zircon-type HfSiO$_{4}$, Bi$_\text{Hf}$ defect, charge 0, spin 1/2, about D2d symmetry, nucleus: O with 1 Si at 1.63 Å, 1 Hf at 2.12 Å and 1 Bi at 2.35 Å, 2.35 Å from the atom with the most spin, mean of 4 alike | HSE | net p-electron spin within the atom's projector augmented-wave sphere 0.052 electrons
clean Si(001)-(2×1) surface, ε$_{xx}$ = ε$_{yy}$ = +3.0%, reaction S (adatom) + Si (top layer) → S (top layer) + Si (adatom) (an adatom's exchange into the top layer), 2.51 nm² supercell | HSE06-D3(BJ)//r²SCAN+rVV10 (remark: not checked against measurements; a bare dimer is flat rather than buckled in some state; a lower path may exist; a structure isn't fully relaxed; on this stretched face a flat dimer may be lower) | E$_{act}$, greatest rise from an energy minimum to a first-order saddle point 2.37 eV | reverse activation energy 0.92 eV
hexagonal Ti$_{2}$AlN [No. 194], Ag diffusion via vacancies, Al-site substitutional–vacancy pair, vacancy also on the Al site | RPBE on r²SCAN geometries (remark: not checked against measurements; activation energies built on it missed their lab check) | in-plane migration barrier, (001) plane 0.71 eV | energy of the highest solute–vacancy exchange transition state above the lowest-energy solute–vacancy pair 0.60 eV
amorphous InGaO_x (In/Ga = 3/1), In atom (with a share of the trapped electrons; neighbours O at 2.09, 2.22, 2.27 and 2.29 Å; nearest metal In at 2.86 Å; 2.52 Å from the defect) at interstitial H (charge -1; as a hydroxyl; nearest metals In at 2.5 Å, In at 2.6 Å, In at 2.8 Å, In at 3.0 Å and In at 3.3 Å) | LAK on r²SCAN geometries (remark: such values missed their lab check, which had only other elements; a learned potential made the glass; it may ionize in a larger cell; metals trap two of the electrons, and in HSE06 such forms are almost never as stable as charge +1) | ¹¹⁵In quadrupolar coupling constant C_Q -284 MHz | EFG asymmetry parameter η 0.52
GaN:Ca,Ge (25 and 25 cat%, respectively), layered hexagonal structure with the layers fixed flat, zero stress, one Ga$_{24}$Ca$_{12}$Ge$_{12}$N$_{48}$ special quasirandom structure (SQS) | r²SCAN+rVV10 (remark: not checked against measurements) | total energy relative to the wurtzite structure 340.2 meV per formula unit
monoclinic InGaZnO$_{4}$ [No. 10], F$_\text{i}$-W$_\text{In}$ associate, Ga and Zn ordered in rows, charge +1, spin 1/2, on the In site with 6 O at a mean 2.19 Å, about Cs symmetry, nucleus: W with 6 O at 1.74 to 2.08 Å, part of the defect and with the most spin | DD-PBE0 on HSE06 geometries (remark: transition-metal guests' couplings missed their lab check; sensitive to the k-mesh; much of the isotropic part may be the PAW potential's error; the PAW potential made test molecules' isotropic parts too large; the orbital term is left out, and may be large; the isotropic part lacks core polarization) | ¹⁸³W Fermi contact coupling a$_{iso}$ -168 MHz
monoclinic HfO$_{2}$(-111) with hydroxyl coverages of 2.3 OH/nm² (terminal) and 2.3 OH/nm² (bridging), reaction O-H* + Fe(iPr-amd)2 → O-Fe(iPr-amd)* + HiPr-amd (first ligand exchange; iPr-amd = N,N'-diisopropylacetamidinato), 1.31 nm² supercell | transition-state theory on rev-vdW-DF2//r²SCAN+rVV10 (remark: r2SCAN+rVV10 missed its lab check on barriers; crowded by its periodic images) | common logarithm of the rate constant in s⁻¹ for the adsorbed reactant to cross the barrier at 100 °C 7.6 | common logarithm of the rate constant in s⁻¹ for the adsorbed reactant to cross the barrier at 200 °C 8.8 | common logarithm of the rate constant in s⁻¹ for the adsorbed reactant to cross the barrier at 300 °C 9.5 | common logarithm of the rate constant in s⁻¹ for the adsorbed reactant to cross the barrier at 400 °C 10.1
S substituting for Mo at the coincidence interface of tetragonal MoSi$_{2}$(110) with O-terminated α-quartz SiO$_{2}$(0001), one solute per 1.59 nm² of interface, lattice-matched at 9:7 surface cells with a 19° twist, mismatch strain of 4.4% and 4% taken up by SiO$_{2}$ | r²SCAN (remark: this method missed its lab check; an idealized interface, with no sites tried inside the SiO2; the partner has distorted; the conductor would break within itself first; the fracture surfaces are metastable; the bare oxygen-rich face may have a lower form) | Rice-Wang ΔW$_{sep}$ per solute, solute retained on the cleaved MoSi$_{2}$ surface (< 0 embrittling) -1.23 eV | change in Griffith work of interfacial separation due to the solute, per unit area, solute on the MoSi$_{2}$ free surface after cleavage -0.12 J/m^2